First-principles data

We ran r2SCAN+rVV10 on MnGe2Te4 (space group R-3m) and found that its cell volume per atom is 27.2 Å³ per atom.

We ran r2SCAN+rVV10 on the Y3AlS6 (021) surface (space group Cmc21) and found that its surface energy σ is 0.80 J/m^2.

When AlTa2O6 (space group P42/mnm) is calculated with r2SCAN+rVV10, the cell volume per atom is 10.6 Å³ per atom.

We ran DD-RSH-CAM with spin-orbit coupling on In5As3Se3 (space group Pmm2) and found that its computed smallest vertical gap relative to the band gap E_g, both from DD-RSH-CAM is 0.00 eV.

When the Ga2Ti5N3 (01-12) surface (space group R-3m) is calculated with r2SCAN, the work function is 3.68 eV.

When the ZrMoN (001) surface (space group P4/nmm) is calculated with PBEsol, the work function is 2.89 eV.

When Ti35W (space group P-6m2) is calculated with r2SCAN, the mass density is 4.98 g/cm^3, the signed distance to the hull of all other phases (positive above) is 48 meV atom⁻¹, the energy of cohesion is 4.74 eV/atom and the total DOS at the Fermi energy is 0.99 per eV per atom.

We ran r2SCAN on the Ba2Mg3F10 (10-1) surface (space group C2/m) and found that its surface energy σ is 0.70 J/m^2.

When Ag3HfTe4 (space group P-43m) is calculated with r2SCAN, the elastic shear modulus is 4 GPa and the Young modulus is 10 GPa.

When the neutral point defect v_Se in InGeSe3 (space group P-31m) (Se-rich conditions) is calculated with HSE06+D3, the E_f is 1.72 eV.

We ran r2SCAN on TiNb4In (space group Cmmm) and found that its elastic shear modulus is 53 GPa and its Young modulus is 142 GPa.

When the La2HgO2S2 (001) surface (space group P42/nmc) is calculated with r2SCAN, the surface energy σ is 0.74 J/m^2.

When MnZn2Ga (space group P4/mmm) is calculated with r2SCAN, the mass density is 7.59 g/cm^3, the signed distance to the hull of all other phases (positive above) is -2 meV atom⁻¹, the energy of cohesion is 2.38 eV/atom and the total DOS at the Fermi energy is 0.31 per eV per atom.

We ran r2SCAN on the (10-1) surface of Be8Sn8SbAs12P3 (space group C2) and found that its ionization potential (IP) is 4.89 eV.

We ran r2SCAN on the KHg (001) surface (space group P-1) and found that its surface energy σ is 0.22 J/m^2.

We ran the study of adsorption in HSE06+D4 (starting from r2SCAN's structures) on the (010) surface of NdNi4Cu (space group Cmmm) and found that its ΔE_ads of O (HSE06-D4) is -1.86 eV.

We ran r2SCAN on Al35IrN36 (space group P3m1) and found that its magnetization M is 0.00 μ_B/atom.

We ran r2SCAN+D4 on Nb3WSe8 (space group Cm) (remark: the magnetic order is undecided) and found that its magnetization M is 0.08 μ_B/atom.

We ran DD-RSH-CAM on Ca3In2O6 (space group I4/mmm) and found that its computed electronic band gap from the dielectric-dependent range-separated hybrid DD-RSH-CAM is 3.61 eV.

We ran PBEsol on Tb16AlP15 (space group Im-3m) (remark: 4f levels left out) and found that its computed band gap is 0.00 eV.

We ran HSE06 on KBaRhH6 (space group F-43m) and found that its computed E_g^dir is 4.32 eV.

We ran r2SCAN on Ca2Nd2NiMnO8 (space group Cmme) and found that its bulk elastic modulus is 154 GPa.

When ZnBe3Te4 (space group I-42m) is calculated with r2SCAN+rVV10, the bulk elastic modulus is 59 GPa.

When Ag2BeSiTe4 (space group I-4) is calculated with HSE06, the E_f is -0.26 eV/atom.

We ran rev-vdW-DF2 on LaIn2Se4 (space group R-3m) and found that its mass density is 5.04 g/cm^3, its signed distance to the hull of all other phases (positive above) is 138 meV atom⁻¹ and its total DOS at the Fermi energy is 0.52 per eV per atom.

When the point defect Zn_i in Zn2TiO4 (space group Imma) is calculated with r2SCAN, against HSE06's band edges, the depth of the defect's deepest level from the nearer band edge is 0.45 eV.

We ran DD-r2SCANH with spin-orbit coupling on MgCd4O5 (space group I-4) and found that its energy by which the lowest direct gap exceeds the band gap with the DD-r2SCANH functional is 0.00 eV.

When the Ni9GaB8 (011) surface (space group Cmcm) (without spin polarization) is calculated with r2SCAN, the surface energy σ is 2.15 J/m^2.

When the ZrMo2O8 (0001) surface (space group P-3m1) is calculated with r2SCAN+rVV10, the surface energy σ is 0.25 J/m^2.

We ran r2SCAN on the Pr2MgSi2 (221) surface (space group P4/mbm) and found that its surface energy σ is 1.25 J/m^2.

We ran DD-RSH-CAM, as a correction to r2SCAN+rVV10 on the Ba2SrTi2O7 (110) surface (space group I4/mmm) and found that its ionisation energy (DD-RSH-CAM) is 7.09 eV and its DD-RSH-CAM electron affinity is 2.50 eV.

When CaYBiSe4 (space group P2/m) is calculated with HSEsol, the computed band gap is 1.56 eV.